Computed values

Ag2HgSiTeS3 in Cm was studied in r2SCAN+rVV10 and r2SCAN (remark: signs depend on the cell's orientation), where its d11 equals -5.0 pC/N, its d12 equals 4.0 pC/N, its d13 equals 4.7 pC/N, its d15 equals 21.1 pC/N, its d24 equals -28.1 pC/N and its d26 equals 5.7 pC/N.
MgTa2O6 in Pmn21 was studied in r²SCAN (remark: signs depend on the cell's orientation), where its d15 equals -29.5 pC/N, its d24 equals -45.7 pC/N, its d31 equals 0.4 pC/N, its d32 equals -1.2 pC/N and its d33 equals 0.8 pC/N.